Computed values

When LaYAg3 (space group Cmcm) is calculated with r2SCAN meta-GGA, the field gradient Vzz (La) is 7.30 ×10²¹ V/m², the field gradient's asymmetry (La) is 0.30, the quadrupole coupling size (La) is 36.4 MHz, the highest NQR line (La) is 7.72 MHz, the field gradient Vzz (Y) is -0.61 ×10²¹ V/m² and the field gradient's asymmetry (Y) is 0.58.

We ran r2SCAN meta-GGA on ZrRhP (space group Pnma) and found that its field gradient Vzz (P) is 2.73 ×10²¹ V/m² and its field gradient's asymmetry (P) is 0.09.

We ran r2SCAN meta-GGA on tetragonal GaY₂CaN (space group P4/mmm) and found that its field gradient Vzz (Ga) is 1.52 ×10²¹ V/m², its field gradient's asymmetry (Ga) is 0.00, its quadrupole coupling size (Ga) is 6.28 MHz, its highest NQR line (Ga) is 3.14 MHz, its field gradient Vzz (N) is 0.17 ×10²¹ V/m² and its field gradient's asymmetry (N) is 0.00.

When orthorhombic AlIr₆Cr₅ (space group Immm) is calculated with r2SCAN meta-GGA, the field gradient Vzz (Al) is 0.86 ×10²¹ V/m², the field gradient's asymmetry (Al) is 0.15, the quadrupole coupling size (Al) is 3.04 MHz and the highest NQR line (Al) is 0.909 MHz.

When monoclinic AuCuRb₄P₂ (space group C2/m) is calculated with r2SCAN+rVV10, the field gradient Vzz (Rb) is -3.49 ×10²¹ V/m², the field gradient's asymmetry (Rb) is 0.49, the quadrupole coupling size (Rb) is 11.3 MHz, the highest NQR line (Rb) is 5.85 MHz, the field gradient Vzz (Cu) is -9.84 ×10²¹ V/m² and the field gradient's asymmetry (Cu) is 0.01.

We ran r2SCAN meta-GGA on Ni2PtSn (space group P4/mmm) and found that its field gradient Vzz (Ni) is -3.15 ×10²¹ V/m², its field gradient's asymmetry (Ni) is 0.03, its quadrupole coupling size (Ni) is 12.4 MHz, its highest NQR line (Ni) is 6.18 MHz, its field gradient Vzz (Sn) is 0.74 ×10²¹ V/m² and its field gradient's asymmetry (Sn) is 0.00.

When hexagonal Al₃Zr₅Sc (space group P6₃/mcm) is calculated with r2SCAN meta-GGA, the field gradient Vzz (Sc) is 0.66 ×10²¹ V/m², the field gradient's asymmetry (Sc) is 0.00, the quadrupole coupling size (Sc) is 3.52 MHz, the highest NQR line (Sc) is 0.753 MHz, the field gradient Vzz (Al) is 0.59 ×10²¹ V/m² and the field gradient's asymmetry (Al) is 0.85.

When triclinic Ag₂SbTe₅ (space group P-1) is calculated with r2SCAN+rVV10, the field gradient Vzz (Sb) is 6.75 ×10²¹ V/m², the field gradient's asymmetry (Sb) is 0.04, the quadrupole coupling size (Sb) is 88.6 MHz and the highest NQR line (Sb) is 26.6 MHz.

When MnPd7Sb2As2 (space group I4/mmm) is calculated with r2SCAN meta-GGA, the field gradient Vzz (Mn) is -0.21 ×10²¹ V/m², the field gradient's asymmetry (Mn) is 0.00, the quadrupole coupling size (Mn) is 1.71 MHz, the highest NQR line (Mn) is 0.514 MHz, the field gradient Vzz (Sb) is -6.93 ×10²¹ V/m² and the field gradient's asymmetry (Sb) is 0.00.

We ran r2SCAN meta-GGA on orthorhombic Zn₂FrHP₂O₈ (space group Cmce) and found that its field gradient Vzz (H) is 0.43 ×10²¹ V/m², its field gradient's asymmetry (H) is 0.55, its quadrupole coupling size (H) is 0.029 MHz, its highest NQR line (H) is 0.026 MHz, its field gradient Vzz (P) is 2.02 ×10²¹ V/m² and its field gradient's asymmetry (P) is 0.06.

When BaInGa2Sn (space group Imm2) is calculated with r2SCAN meta-GGA, the field gradient Vzz (Ba) is 2.07 ×10²¹ V/m², the field gradient's asymmetry (Ba) is 0.30, the quadrupole coupling size (Ba) is 11.8 MHz, the highest NQR line (Ba) is 6.00 MHz, the field gradient Vzz (In) is 6.49 ×10²¹ V/m² and the field gradient's asymmetry (In) is 0.64.

We ran r2SCAN+rVV10 on rhombohedral Cs₂IBr (space group R-3m) and found that its field gradient Vzz (Cs) is 0.22 ×10²¹ V/m², its field gradient's asymmetry (Cs) is 0.00, its quadrupole coupling size (Cs) is 0.018 MHz, its highest NQR line (Cs) is 0.004 MHz, its field gradient Vzz (I) is 1.67 ×10²¹ V/m² and its field gradient's asymmetry (I) is 0.00.